Calculated properties

* Ru(C2H5)Cp adsorbed on Ru(0001): rev-vdW-DF2 (remark: this method missed its lab check) formation energy E_f with respect to solid ruthenium and gaseous CH4 and H2 6.24 eV
* second transition state in the aqueous cleavage of the Si-N bond of Si(NH2)(OH)2-N(SiH3)2 (a cluster model of silicon nitride) by HF with H3O⁺, 3 further explicit waters, etchant at 1 mol/L, its parts already together, associative path; at this point: H transfer: ωB97M-V/SMD//B3LYP-D4 Wiberg bond order between the central Si and the leaving N 0.59, central Si atomic charge (IAO) 1.86 e, leaving N atom charge (IAO) -1.22 e
* pair of neutral H and Se atoms in vacuum, lowest electronic state found, spin-unrestricted: scalar-relativistic r2SCAN expectation value of the total spin-squared operator S² at r = 0.05 Å 0.75, expectation value of the total spin-squared operator S² at r = 0.07 Å 0.75, expectation value of the total spin-squared operator S² at r = 0.1 Å 0.75, expectation value of the total spin-squared operator S² at r = 0.125 Å 0.75, expectation value of the total spin-squared operator S² at r = 0.15 Å 0.75, expectation value of the total spin-squared operator S² at r = 0.2 Å 0.75
* V_O in a-In-Ga-Zn-O (In:Ga:Zn = 4:2:3), 168-atom sample no. 2: hybrid DFT (HSE06) (remark: a learned potential made the glass; not checked against measurements) minimax barrier for long-range diffusion starting at the lowest-energy site, charge state +2 1.30 eV
* SiC (P63mc, no. 186), Si interstitial at the Si-core 90° basal Shockley partial dislocation, 4H polytype, Burgers vector 1/3⟨1-100⟩, line along ⟨11-20⟩, glide plane (0001), core structure: glide set, with the double-period reconstruction, one defect per 12.3 Å of line: DFT (r2SCAN) core-centre distance of the minimum-energy site, charge +1 0.4 Å, excess Voronoi cell volume in the defect-free core at its preferred segregation site (charge state +1) 2.7 %
* wurtzite AlN, platinum-on-aluminum substitution: r2SCAN with HSE06 band edges zero-phonon line for hole capture in charge state -1 3.02 eV, Franck-Condon shift d_FC for capture of a hole by a center of charge -1 0.67 eV, average phonon energy ⟨ħω⟩ for hole trapping at a defect of charge -1 66 meV, classical barrier for nonradiative hole capture in charge state -1 2.08 eV, FWHM at 300 K of the luminescence from hole capture by a centre of charge -1 0.53 eV
* SnCl4(ads) on clean Mo(110), coverage 0.89 per nm², reacted: split into Sn (on Mo) and 4 × Cl (on Mo), 4 Sn-Cl bonds opened: r2SCAN+rVV10 Σq_Bader over the original adsorbate atoms -2.58 e, ΔΦ -0.14 eV
* free-standing rutile (P42/mnm) SnO2(100) slab with 6 cation layers, at -2% biaxial strain, bare: one-shot HSE06 on r2SCAN+rVV10 orbitals and geometries (remark: this method missed its lab check; the k-mesh can miss a band edge) ionization energy (IE) from the bulk VBM to the mean vacuum level of the two faces 9.38 eV
* silicon vacancy (V_Si) in the vicinity of the Si(110)-SiO2 interface, 1.0 Å into the Si from interface 1, at a site bonded to 1 O + 3 Si: TASK (remark: one site in one model; one charge is only metastable; includes a wider rearrangement of the stack; not converged with the cell's size; the same calculation in HSE06 missed its lab check) thermodynamic transition level ε(+2/+1) relative to the Si valence band maximum -0.27 eV
* diamond-cubic Ge, pair made of substitutional phosphorus and a hydrogen interstitial defect, at the measured lattice, charge 0, C3v symmetry, local vibrational mode: the highest of 4, mainly a stretch of Ge-H: DFT (r2SCAN) (remark: the structure may be metastable in r2SCAN) kinetic energy distribution (KED) fraction for the H atom in the defect 0.99, angle between ⟨111⟩ and the displacement of the defect H atom 0 deg
* amorphous InGaZnO4, O atom (bonded to 1 In and 3 Zn at 2.00 to 2.23 Å), defect-free, quenched sample 6: HSE06 on r2SCAN geometries (remark: such values missed their lab check; a learned potential made the glass) oxygen-17 quadrupolar coupling C_Q 3.10 MHz
* atomic P adsorbed on Si-terminated CoSi2(111): rev-vdW-DF2 minimum adsorbate–surface P–Co distance 2.29 Å, minimum adsorbate–surface P–Si distance 2.43 Å
* gallium zinc oxide (amorphous, 1 Ga per 1 Zn), O atom (neighbours Ga at 1.75 Å (which has 3 O), Ga at 1.78 Å (4 O); 3.68 Å from the defect) at an O vacancy holding one H (charge 0; as H on metal; the missing O was bonded to 2 Ga and 2 Zn; nearest metals Zn at 1.9 Å, Ga at 2.1 Å, Ga at 2.1 Å, Zn at 2.3 Å and Zn at 3.2 Å): HSE06 on r2SCAN geometries (remark: not checked against measurements; a learned potential made the glass; this form is never the stable one in HSE06) contact hyperfine parameter for O-17 -15.4 MHz, principal ¹⁷O hyperfine coupling constant of smallest magnitude 10.3 MHz, ¹⁷O hyperfine principal value (intermediate in magnitude) 11.0 MHz, principal ¹⁷O hyperfine coupling constant of largest magnitude -67.4 MHz
* monoclinic HfO2 (P21/c, no. 14), carbon interstitial defect, net spin 1 μB at charge +3 and 0 μB at charge +2, in a metastable form at charge +2: hybrid DFT (HSE06) (remark: one charge is never the lowest (negative U); such values missed their lab check) PL FWHM (0 K, electron capture, initial charge +3) 0.61 eV
* tetragonal (P42/nmc) Hf0.5Zr0.5O2 with uncompensated vacancies on 6.25% of the O sites, stress-free, one quasi-random Hf16Zr16O60 cell: r2SCAN+rVV10 crystallographic density 8.298 g cm⁻³, effective polar optical phonon frequency 178 cm-1
* indium zinc oxide (amorphous, 5 In per 1 Zn), In atom (bonded to 6 O at 2.14 to 2.43 Å), defect-free, quenched sample 1: HSE06 on r2SCAN geometries (remark: such values missed their lab check, which had only other elements; a learned potential made the glass) ¹¹⁵In nuclear quadrupole coupling constant (C_Q) -206 MHz